First-principles data

compound, space group, system, functional, remark, result
ZrRhAl2, P4/mmm, "neutral Zr interstitial, 32-atom cell", r2SCAN meta-GGA, -, density of states within about 0.4 eV of the Fermi level 0.484 states/eV per atom
trigonal intermetallic Sc2HfIr2, P-3m1, "B_i (q = 0), supercell size: 45 atoms", r2SCAN meta-GGA, -, density of states within about 0.4 eV of the Fermi level 0.563 states/eV per atom
monoclinic magnesium cadmium zinc sulfide (Mg3CdZn4S8), Cm, "Li_Mg (site 2 of 3), 1 of 6 replaced", r2SCAN meta-GGA, -, lattice constant a 26.59 Å; lattice constant b 3.876 Å; lattice constant c 6.812 Å; mean distance from the doped site to its 4 nearest neighbours 2.410 Å; change in volume per atom -0.925 %
tetragonal intermetallic BaCaPb (001), P4/nmm, slab thickness = 8.4 Å, r2SCAN+rVV10, -, electron affinity 1.8 eV
orthorhombic ZnY2GeN4, Fmm2, -, mBJ, -, median energy of the optical transitions 6.933 eV
hexagonal zirconium antimonide (Zr5Sb3), P63/mcm, "Zr_i (q = 0), Zr-rich environment, 32 atoms per supercell", HSE06 hybrid DFT, doubtful: it includes the strain energy of another functional's geometry, formation energy 1.4 eV
tetragonal intermetallic Sc5Pt4Ga, P4/mmm, "Al_Ga, 1 of 4 replaced", DFT (PBEsol), -, density of states within about 0.4 eV of the Fermi level 0.603 states/eV per atom
trigonal tungsten tin sulfide (WSnS4), P-3m1, "Vac_Sn (q = 0), supercell size: 48 atoms", HSE06+D3(BJ), -, calculated gap between filled and empty levels 0.000 eV